the reaction ScCl* → Sc* + Cl* on Al/Sc-terminated Al3Sc(111) precovered with 12.1 N per nm², 1.16 nm² cell; RPBE//rev-vdW-DF2 (remark: this method puts whole depositions too far uphill; the surface itself rearranges; the layer rearranges into a higher form than its reference, and a lower one may exist; the layer rearranges into a lower form than its reference; the layer has a lower arrangement that the search missed; may include a further rebuilding of the surface); reaction energy E_rxn, non-interacting separate adsorbates 0.61 eV
amorphous Al₂O₃ with 7.2×10¹⁴ OH/cm², reaction O-H* + SiMe3(NEt2) → O-SiMe3* + HNEt2 (SiMe3(NEt2) = (diethylamino)trimethylsilane), 1.11 nm² supercell; HSE06-D3(BJ)//r²SCAN+rVV10 (remark: not checked against measurements; one patch of a glass that a learned potential made; the slab has a lower form); reaction energy from the separated reactants to the adsorbed products -1.57 eV; overall energy change of reaction from isolated reactants to isolated products -1.16 eV; desorption energy E_des of the gas-phase product 0.41 eV
the reaction SiCl* → Cl* + Si* on Ni/Si-terminated NiSi(111); RPBE//rev-vdW-DF2 (remark: not checked against measurements); reaction energy E_rxn, non-interacting separate adsorbates -0.32 eV
the reaction HCN* → CH* + N* on Si-terminated tetragonal MoSi2(112) precovered with 16.9 Si per nm², 1.24 nm² cell; rev-vdW-DF2 (remark: not checked against measurements; the surface itself rearranges; the layer rearranges into a lower form than its reference; the layer has a lower arrangement that the search missed); reaction energy E_rxn, non-interacting separate adsorbates -0.41 eV
bond-breaking step that turns adsorbed Al(CH₃)₃Cl into adsorbed Al(CH₃)₃ plus chlorine adatom on Al/Rh-terminated RhAl(110); optB88-vdW//rev-vdW-DF2 (remark: this method puts whole depositions too far uphill; a pose with a barely broken bond is lower); reaction energy E_rxn, non-interacting separate adsorbates -0.49 eV
reaction C₂H₅* + O* → C₂H₄* + OH* on the Ru(0001) surface; optB88-vdW//rev-vdW-DF2 (remark: not checked against measurements); reaction energy E_rxn, non-interacting separate adsorbates 0.35 eV
the reaction Si2H6* → 2 SiH3* on Rh(111) precovered with 4.0 Cl per nm², 1.01 nm² cell; r²SCAN+rVV10//rev-vdW-DF2 (remark: not checked against measurements; it may split as it lands; an adsorbed state may be short-lived; the slab's lower magnetic state isn't used); reaction energy E_rxn, non-interacting separate adsorbates -3.94 eV
amorphous SiO₂ with 4.1×10¹⁴ OH/cm², reaction O-H* + Si(nPr)(OMe)3 → O-Si(nPr)(OMe)2* + MeOH (Si(nPr)(OMe)3 = trimethoxy(propyl)silane), 1.45 nm² supercell; rev-vdW-DF2//r²SCAN+rVV10 (remark: not checked against measurements; one patch of a glass that a learned potential made; the slab has a lower form); reaction energy from the separated reactants to the adsorbed products -1.17 eV; overall energy change of reaction from isolated reactants to isolated products -0.85 eV; desorption energy E_des of the gas-phase product 0.32 eV
C6* (chain) → CCCC* + C2* on Mo(321), chain-C6: a chain of bare carbon atoms; optB88-vdW//rev-vdW-DF2 (remark: not checked against measurements); reaction energy E_rxn, non-interacting separate adsorbates -0.64 eV
H/Si(001)-(2×1) with ε∥ = −3.0%, reaction H* + H* → H2(g) (recombinative desorption; both atoms leave one Si atom) with both atoms from the first of two neighbouring top atoms that aren't dimerised (SiH-H and SiH-H), 2.22 nm² surface cell; ωB97M-V//r²SCAN+rVV10 (remark: not checked against measurements); ΔE to the non-interacting products (reaction energy) 1.79 eV; reaction energy ΔE before by-product desorption, products adsorbed 1.73 eV; desorption energy E_des (gaseous product) 0.06 eV
amorphous HfO2 with 6.7 OH per nm², reaction O-H* + SiMe2(NMe2)2 → O-SiMe2(NMe2)* + HNMe2 (SiMe2(NMe2)2 = bis(dimethylamino)dimethylsilane), 1.19 nm² cell; r²SCAN+rVV10 (remark: not checked against measurements; one patch of a glass that a learned potential made; other bonds change too); overall energy change of reaction from isolated reactants to isolated products -0.84 eV; desorption energy E_des of the gas-phase product 0.54 eV
otherwise adsorbate-free Si(001) 2×1 surface with one Ge atom in the subsurface directly under the adsorption site, reaction H* + H* → H2(g) (recombinative desorption) at the two atoms of one dimer (Si-H and Si-H), 2.36 nm² surface cell; rev-vdW-DF2//r²SCAN+rVV10 (remark: not checked against measurements); ΔE to the non-interacting products (reaction energy) 1.80 eV; reaction energy ΔE before by-product desorption, products adsorbed 1.73 eV; desorption energy E_des (gaseous product) 0.06 eV